Simulation summary

amorphous indium zinc oxide with an atomic In:Zn ratio of 5:1, In atom (bonded to 6 O at 2.12 to 2.34 Å) (the 3rd highest in coupling of 3 such), pristine, quenched model 4 by LAK on r2SCAN geometries (remark: such values missed their lab check, which had only other elements; a learned potential made the glass; the sign means little, as η is near 1) -> C_Q(¹¹⁵In) -181 MHz
amorphous indium zinc oxide with an atomic In:Zn ratio of 2:1, In atom (bonded to 5 O; 2.19 Å from the defect) at an O vacancy (charge +2; the missing O was bonded to 2 In and 2 Zn; nearest metals Zn at 2.0 Å, In at 2.2 Å, Zn at 2.3 Å, In at 2.4 Å and In at 3.6 Å) by r2SCAN (remark: such values missed their lab check, which had only other elements; a learned potential made the glass; includes a lasting rearrangement of the glass) -> C_Q(¹¹⁵In) 154 MHz, quadrupole asymmetry parameter η 0.81
amorphous oxide with a metal composition of In:Ga:Zn = 3:2:1, In atom (bonded to 5 O; to 6 O without the defect; 2.56 Å from the defect) at an O vacancy (charge 0; the missing O was bonded to 3 In and 1 Ga; nearest metals Ga at 1.6 Å, In at 2.0 Å, In at 2.6 Å, In at 2.6 Å and In at 3.6 Å) by HSE06 on r2SCAN geometries (remark: such values missed their lab check, which had only other elements; a learned potential made the glass) -> C_Q(¹¹⁵In) 217 MHz
amorphous indium gallium oxide with an atomic In:Ga ratio of 1:2, In atom (bonded to 6 O; to 5 O without the defect; 3.27 Å from the defect) at an O vacancy holding one H (charge -1; as H on metal; the missing O was bonded to 1 In and 2 Ga; nearest metals Ga at 1.5 Å, In at 1.6 Å, Ga at 2.3 Å, Ga at 3.3 Å and In at 3.4 Å) by r2SCAN (remark: such values missed their lab check, which had only other elements; a learned potential made the glass; metals trap two of the electrons, and in HSE06 such forms are almost never as stable as charge +1) -> C_Q(¹¹⁵In) -381 MHz, quadrupole asymmetry parameter η 0.77
amorphous In-Ga-Zn oxide (In:Ga:Zn = 4:1:1), In atom (neighbours O at 2.09, 2.09, 2.13, 2.15, 2.29 and 2.48 Å; nearest metal Zn at 2.98 Å; 3.23 Å from the defect) at interstitial H (charge +1; as a hydroxyl; nearest metals In at 2.7 Å, Zn at 2.7 Å, Zn at 2.8 Å, In at 2.8 Å and In at 2.9 Å) by r2SCAN (remark: such values missed their lab check, which had only other elements; a learned potential made the glass) -> C_Q(¹¹⁵In) -176 MHz, quadrupole asymmetry parameter η 0.55
amorphous In-Ga-Zn oxide (In:Ga:Zn = 3:1:1), In atom (bonded to 5 O; 3.82 Å from the defect) at an O vacancy (charge 0; the missing O was bonded to 2 In, 1 Ga and 1 Zn; nearest metals Ga at 1.4 Å, In at 2.0 Å, In at 2.2 Å, Zn at 2.6 Å and Ga at 3.2 Å) by HSE06 on r2SCAN geometries (remark: such values missed their lab check, which had only other elements; a learned potential made the glass; it may ionize in a larger cell; the sign means little, as η is near 1) -> C_Q(¹¹⁵In) 314 MHz
amorphous In-Ga oxide (In:Ga = 1:1), In atom (bonded to 5 O; 2.67 Å from the defect) at an O vacancy holding one H (charge -1; as H on metal; the missing O was bonded to 2 In and 2 Ga; nearest metals Ga at 2.3 Å, In at 2.3 Å, Ga at 2.5 Å, In at 2.7 Å and Ga at 2.8 Å) by r2SCAN (remark: such values missed their lab check, which had only other elements; a learned potential made the glass; it may ionize in a larger cell; metals trap two of the electrons, and in HSE06 such forms are almost never as stable as charge +1) -> C_Q(¹¹⁵In) 320 MHz, quadrupole asymmetry parameter η 0.47
amorphous indium gallium oxide with an atomic In:Ga ratio of 3:1, In atom (bonded to 6 O at 2.05 to 2.45 Å), pristine, quenched model 7 by r2SCAN with semicore states (remark: such values missed their lab check, which had only other elements; a learned potential made the glass) -> C_Q(¹¹⁵In) -256 MHz
amorphous In2O3, In atom (with a share of the trapped electrons; neighbours O at 2.08, 2.09, 2.15 and 2.47 Å; nearest metal In at 2.82 Å; 4.18 Å from the defect) at interstitial H (charge -1; as a hydroxyl; nearest metals In at 2.5 Å, In at 2.6 Å, In at 2.8 Å, In at 2.9 Å and In at 3.3 Å) by HSE06 on r2SCAN geometries (remark: such values missed their lab check, which had only other elements; a learned potential made the glass; it may ionize in a larger cell; metals trap two of the electrons, and in HSE06 such forms are almost never as stable as charge +1; the sign means little, as η is near 1) -> C_Q(¹¹⁵In) 187 MHz, quadrupole asymmetry parameter η 0.84
low-density non-crystalline InGaZnO4 (mass density 4.75 g/cm³), In atom (bonded to 4 O; 3.55 Å from the defect) at an O vacancy (charge +2; the missing O was bonded to 1 In, 1 Ga and 2 Zn; nearest metals Zn at 1.9 Å, Ga at 2.2 Å, In at 2.6 Å, Zn at 2.7 Å and Zn at 3.0 Å) by LAK on r2SCAN geometries (remark: such values missed their lab check, which had only other elements; a learned potential made the glass; includes a lasting rearrangement of the glass) -> C_Q(¹¹⁵In) -357 MHz
amorphous oxide with a metal composition of In:Ga:Zn = 2:1:3, In atom (bonded to 6 O; 3.04 Å from the defect) at interstitial H (charge -1; as a hydroxyl; nearest metals Ga at 2.3 Å, In at 2.7 Å, Zn at 2.7 Å, In at 2.9 Å and In at 3.0 Å) by LAK on r2SCAN geometries (remark: such values missed their lab check, which had only other elements; a learned potential made the glass; the structure isn't a minimum in HSE06; it may ionize in a larger cell; metals trap two of the electrons, and in HSE06 such forms are almost never as stable as charge +1) -> C_Q(¹¹⁵In) -151 MHz
amorphous oxide with a metal composition of In:Ga:Zn = 10:1:1, In atom (bonded to 4 O; to 5 O without the defect; 2.50 Å from the defect) at an O vacancy (charge 0; the missing O was bonded to 4 In; nearest metals In at 1.4 Å, In at 2.1 Å, In at 2.2 Å, In at 2.5 Å and In at 3.8 Å) by HSE06 on r2SCAN geometries (remark: such values missed their lab check, which had only other elements; a learned potential made the glass; it may ionize in a larger cell) -> C_Q(¹¹⁵In) 131 MHz
amorphous In-Zn oxide (In:Zn = 1:1), In atom (bonded to 5 O; 2.91 Å from the defect) at an O vacancy (charge 0; the missing O was bonded to 1 In and 3 Zn; nearest metals In at 1.9 Å, Zn at 2.0 Å, Zn at 2.3 Å, Zn at 2.4 Å and In at 2.9 Å) by r2SCAN (remark: such values missed their lab check, which had only other elements; a learned potential made the glass; it may ionize in a larger cell) -> C_Q(¹¹⁵In) 293 MHz, quadrupole asymmetry parameter η 0.21
amorphous oxide with a metal composition of In:Ga:Zn = 2:3:1, In atom (bonded to 6 O; to 5 O without the defect; 2.89 Å from the defect) at interstitial H (charge -1; as a hydroxyl; nearest metals Ga at 2.3 Å, In at 2.8 Å, In at 2.8 Å, In at 2.9 Å and Ga at 2.9 Å) by LAK on r2SCAN geometries (remark: such values missed their lab check, which had only other elements; a learned potential made the glass; metals trap two of the electrons, and in HSE06 such forms are almost never as stable as charge +1; includes a lasting rearrangement of the glass) -> C_Q(¹¹⁵In) 277 MHz
amorphous indium gallium oxide with an atomic In:Ga ratio of 2:1, In atom (bonded to 6 O; 3.81 Å from the defect) at an O vacancy holding two H (charge 0; as two H on metals; the missing O was bonded to 2 In and 2 Ga; nearest metals In at 1.9 Å, Ga at 2.1 Å, In at 2.1 Å, Ga at 2.9 Å and Ga at 3.4 Å) by LAK on r2SCAN geometries (remark: such values missed their lab check, which had only other elements; a learned potential made the glass; includes a lasting rearrangement of the glass) -> C_Q(¹¹⁵In) 125 MHz
amorphous indium zinc oxide with an atomic In:Zn ratio of 1:2, In atom (neighbours O at 2.08, 2.10, 2.12, 2.14 and 2.35 Å; nearest metal Zn at 3.00 Å; 2.36 Å from the defect) at an O vacancy (charge +2; the missing O was bonded to 2 In and 2 Zn; nearest metals In at 2.4 Å, Zn at 2.5 Å, Zn at 2.7 Å, In at 2.8 Å and Zn at 2.9 Å) by LAK on r2SCAN geometries (remark: such values missed their lab check, which had only other elements; a learned potential made the glass; includes a lasting rearrangement of the glass) -> C_Q(¹¹⁵In) 145 MHz, quadrupole asymmetry parameter η 0.80
amorphous oxide with a metal composition of In:Ga:Zn = 5:1:3, In atom (bonded to 5 O at 2.05 to 2.38 Å), pristine, quenched model 5 by LAK on r2SCAN geometries (remark: such values missed their lab check, which had only other elements; a learned potential made the glass; the sign means little, as η is near 1) -> C_Q(¹¹⁵In) -247 MHz
amorphous oxide with a metal composition of In:Ga:Zn = 2:1:2, In atom (with a share of the trapped electrons; neighbours O at 2.16, 2.25, 2.28 and 2.31 Å; nearest metal Zn at 3.08 Å; 3.91 Å from the defect) at interstitial H (charge -1; as a hydroxyl; nearest metals In at 2.6 Å, In at 2.7 Å, Ga at 2.7 Å, In at 2.8 Å and In at 3.0 Å) by HSE06 on r2SCAN geometries (remark: such values missed their lab check, which had only other elements; a learned potential made the glass; it may ionize in a larger cell; metals trap two of the electrons, and in HSE06 such forms are almost never as stable as charge +1; includes a lasting rearrangement of the glass) -> C_Q(¹¹⁵In) 213 MHz, quadrupole asymmetry parameter η 0.55
amorphous oxide with a metal composition of In:Ga:Zn = 1:3:6, In atom (bonded to 5 O and 1 H; to 6 O without the defect; 2.09 Å from the defect) at an O vacancy holding two H (charge +2; as one H on metal and a hydroxyl; the missing O was bonded to 3 In and 1 Zn; nearest metals In at 2.2 Å, In at 2.4 Å, Zn at 2.5 Å, In at 3.1 Å and In at 3.2 Å) by r2SCAN (remark: such values missed their lab check, which had only other elements; a learned potential made the glass) -> C_Q(¹¹⁵In) 212 MHz, quadrupole asymmetry parameter η 0.17
amorphous oxide with a metal composition of In:Ga:Zn = 1:2:1, In atom (bonded to 5 O at 2.05 to 2.46 Å), pristine, quenched model 5 by r2SCAN with semicore states (remark: such values missed their lab check, which had only other elements; a learned potential made the glass) -> C_Q(¹¹⁵In) 346 MHz